Within r2SCAN+D3(BJ), Co2AsPO8 (P-1) is found to have an average nearest-neighbor distance around P (CN = 6) of 1.739 Å.

Within r2SCAN meta-GGA, VCoGa2 (P4/mmm) (remark: without LO-TO splitting) is found to have a highest optical phonon frequency at Γ of 286 cm^-1.

Within r2SCAN+D3(BJ)-ATM, Na2YBiO4 (P2/m) is found to have a formation energy per atom of -2.3 eV per atom.

Within r2SCAN meta-GGA, CaIrSn (P4/nmm) (6 GPa) (remark: without LO-TO splitting) is found to have a highest optical phonon frequency at Γ of 236 cm^-1.